r2SCAN gives a sulfur substitutional on oxygen (SO) in antiperovskite Sr3SnO in Pm-3m, #221 (1 in every 7 substituted) (remark: doubtful) a substitution energy of 2.30 eV.
HSE06 predicts that a phosphorus substitutional on oxygen (PO) (next to 2 Ir and 1 Mg) in MgIrO4 in Pnc2, #30 (1 in every 16 substituted) (remark: doubtful: the cells may be in different spin or electronic states, so their differences needn't come from the stated change) has a substitution energy of -0.09 eV.
r²SCAN+rVV10+SOC gives a palladium substitutional on arsenic (PdAs) in Cu3AsS4 in P-43m, #215 (1 in every 4 substituted) a substitution energy of 0.14 eV.
HSE06 gives a calcium substitutional on lanthanum (CaLa) (next to 4 Pd and 8 Si) in La2PdSi3 in Fmmm, #69 (1 in every 8 substituted) a substitution energy of 0.84 eV.
r²SCAN+SOC gives a copper substitutional on cadmium (CuCd) in Ag2CdSiSe3Te in Cm, #8 (1 in every 4 substituted) (remark: doubtful: it includes the strain energy of another functional's geometry) a substitution energy of 1.29 eV.
optB86b-vdW gives a thallium substitutional on mercury (TlHg) in ordered Cd0.5Hg0.5Te in P3m1, #156 (1 in every 9 substituted) (remark: doubtful: it includes the strain energy of another functional's geometry) a substitution energy of 0.34 eV.
PBEsol gives a sodium substitutional on tungsten (NaW) (11-fold site) in WAl4 in Cm, #8 (1 in every 6 substituted) a substitution energy of 2.50 eV.
MS0 gives Mn substituting for V in Ti4VN4 in I4/m (1 in 4) (remark: doubtful: it includes the strain energy of another functional's geometry) a substitution energy of 0.90 eV.
HSE06 predicts that a bismuth substitutional on antimony (BiSb) in ordered Ga0.25Al0.75Sb in I-42m, #121 (1 in every 20 substituted) (remark: doubtful: it includes the strain energy of another functional's geometry) has a substitution energy of 0.51 eV.
r2SCAN predicts that a rhodium substitutional on indium (RhIn) in zinc-blende InSb (1 in every 16 substituted) (remark: doubtful) has a substitution energy of 1.24 eV.
HSE06 gives a platinum substitutional on silver (PtAg) in Ca2IrAgC in P4/mmm, #123 (1 in every 6 substituted) a substitution energy of -0.69 eV.
PET-OMAD-S (machine-learned potential) predicts that Ga substituting for Ge (site 2 of 3) in Ti3Nb3Ge4 in C2 (1 in 12) has a substitution energy of 0.41 eV.
r2SCAN predicts that Ge substituting for B (site 5 of 5) in MgB7 in Imma (1 in 56) has a substitution energy of 4.06 eV.
r²SCAN+D3(BJ) predicts that Br substituting for Cl in ZrCl2I2 in P2/c (1 in 12) has a substitution energy of 0.44 eV.
r2SCAN predicts that a hafnium substitutional on tantalum (HfTa) (site 2 of 2) in ordered TaW0.5Mo0.5N2 in P2/m, #10 (1 in every 8 substituted) (remark: doubtful) has a substitution energy of -0.93 eV.
r²SCAN+D3(BJ)-ATM predicts that a bismuth substitutional on barium (BiBa) (10-fold site) in Ba3SiO5 in I4/mcm, #140 (1 in every 12 substituted) (remark: doubtful: it includes the strain energy of another functional's geometry) has a substitution energy of 5.86 eV.
PBEsol gives B substituting for Ga (next to 1 P and 3 Sb) in Ga4Al2P3Sb3 in Pm (1 in 8) a substitution energy of 1.01 eV.
HSE06 predicts that a tin substitutional on germanium (SnGe) in Ba2Mg6Ge3 in P31m, #157 (1 in every 9 substituted) has a substitution energy of -0.04 eV.
PBEsol predicts that a carbon substitutional on nitrogen (CN) (site 1 of 4) in GeSiN2O in Pc, #7 (1 in every 16 substituted) has a substitution energy of 3.42 eV.
AM05 predicts that a nickel substitutional on zinc (NiZn) (next to 4 Ag and 8 Zn) in Ag4Zn5 in I4/mmm, #139 (1 in every 15 substituted) (remark: doubtful: it includes the strain energy of another functional's geometry) has a substitution energy of 0.18 eV.
rMS-RPBEl gives a cadmium substitutional on indium (CdIn) in Cu6InO8 in Fm-3m, #225 (1 in every 4 substituted) (remark: doubtful: it includes the strain energy of another functional's geometry) a substitution energy of 2.07 eV.
r²SCAN+SOC predicts that Sb substituting for Ge in Mo4GaGeC2 in P-6m2 (1 in 4) (remark: doubtful: it includes the strain energy of another functional's geometry) has a substitution energy of 0.88 eV.
LDA predicts that a silver substitutional on titanium (AgTi) in L10 TiAl (1 in every 16 substituted) (remark: doubtful: it includes the strain energy of another functional's geometry) has a substitution energy of 0.94 eV.
SCAN gives a zinc substitutional on aluminum (ZnAl) (site 2 of 3) in ordered In0.25Al0.75P in Pm, #6 (1 in every 12 substituted) (remark: doubtful: it includes the strain energy of another functional's geometry) a substitution energy of 1.74 eV.